First-principles data

## elemental silicon [No. 227], substitutional Al on the Si site at the interstitial-type Frank partial dislocation, Burgers vector 1/3⟨111⟩, line along ⟨110⟩, fault plane (111), core structure: 5/7 ring, with every atom fourfold, one defect per 15.4 Å of line
r2SCAN meta-GGA results
remark: this method missed its lab check
Eb to the dislocation (Eb > 0 attractive), EF − E_VBM = 0.16 eV: 0.80 eV
Eb to the dislocation (Eb > 0 attractive), EF − E_VBM = 0.42 eV: 0.68 eV

## aluminium [No. 225], Cu solute substituting for Al at the 60° dislocation with Burgers vector 1/2⟨110⟩, b = 1/2⟨110⟩, line direction ⟨110⟩, slip plane (111), defect spacing of 8.5 Å along the line
DFT (PBEsol) results
remark: the same calculation in r2SCAN missed its lab check
defect–dislocation interaction energy, with attraction counted as positive: 0.21 eV

## carborundum [No. 186], Ni_Si at the Si core of the basal-plane 90° Shockley partial dislocation, 4H polytype, Burgers vector 1/3⟨1-100⟩, line along ⟨11-20⟩, glide plane (0001), core structure: glide set, with the double-period reconstruction, one defect per 12.3 Å of line
r2SCAN meta-GGA results
remark: this method missed its lab check in Si
binding energy to the dislocation in charge state -1 (positive = attractive): 1.95 eV
binding energy to the dislocation in charge state +1 (positive = attractive): 2.87 eV
binding energy to the dislocation in charge state 0 (positive = attractive): 2.55 eV

## gallium mononitride [No. 186], Ga-site Cr at a c-type TSD, Burgers vector b = [0001], ξ ∥ [0001], most stable core structure found, defect spacing of 10.4 Å along the dislocation line
HSE06 on r²SCAN geometries results
remark: the same calculation in r2SCAN missed its lab check in Si
Eb to the dislocation (Eb > 0 attractive), EF − E_VBM = 1.36 eV: 1.16 eV
Eb to the dislocation (Eb > 0 attractive), EF − E_VBM = 3.07 eV: 1.60 eV